Formula; Method; Work of separation W_sep [J/m2]; Minimum interfacial distance [angstrom]; Interface dipole Δ [eV]
cubic Gd2Ti2O7(110)/orthorhombic BaZnF4(010); r2SCAN+rVV10; 0.816; 1.97; -1.01
F-43m YPtSb(110) on R-3m NaHoS2(10-14); r2SCAN+rVV10; 0.906; 2.55; 0.581
Fm-3m KCl(100) on P63/mmc BN(0001); r2SCAN+rVV10; 0.251; 3.37; 0.167
cubic AgBr(100)/tetragonal Ba3TiS5(001); r2SCAN+rVV10; 0.952; 2.37; 1.15
orthorhombic ZnO2H2(010)/hexagonal WS2(0001); r2SCAN+rVV10; 0.340; 2.60; 0.645
cubic BeTe(110)/cubic CdTe(110); r2SCAN+rVV10; 0.0923; 2.58; 0.183
rhombohedral CuGaO2(01-12)/tetragonal AlInAs2(001) [zincblende (100)]; r2SCAN+rVV10; 0.743; 2.20; 0.130
cubic Ag3PO4(110)/orthorhombic PbZrO3(100); r2SCAN+rVV10; 1.19; 2.04; 0.162